Computed values

formula & space group & functional & remark & net magnetic moment μ [Bohr magnetons per atom] \\
\hline
CsNaCu₂Se₂ & P3̄m1, #164 & r2SCAN & - & 0.00 \\
NpFe₂Si₂ & I4/mmm, #139 & r2SCAN & - & 0.00 \\
CaLa2Pt3Bi4 & I-42d & r2SCAN & - & 0.00 \\
huntite CaMg₃(CO₃)₄ & - & r2SCAN & - & 0.00 \\
PbMoF₆ & R3̄, #148 & r2SCAN+U & the magnetic order is undecided & 0.25 \\
BiBr₃ & P2₁/c, #14 & r2SCAN+D4 & - & 0.00 \\
NiFe₂TcO₆ & R3, #146 & r2SCAN+U & - & 0.50 \\
ScCo3 & Pm-3m & r2SCAN & - & 0.94 \\
CsNaZnCl₄ & I4̄, #82 & r2SCANh & - & 0.00 \\
Eu₃SnI₈ & P1, #1 & r2SCAN+rVV10 & the magnetic order is undecided & 1.75 \\
KBePO₄ & P31c, #159 & r2SCAN & - & 0.00 \\
Hf₂NbO₅N & Pc, #7 & HSE06 & - & 0.00 \\